r2SCAN meta-GGA run on O vacancy near the interface of m-HfO2(001) on a-SiO2, 2.5 Å into monoclinic HfO2 from interface 1, site bonded to 4 Hf (remark: one site in one model; the same calculation in HSE06 missed its lab check) finished: transition level above valence band of monoclinic HfO2 (+2/0) = 2.78 eV, transition level above valence band of monoclinic HfO2 (0/-1) = 4.26 eV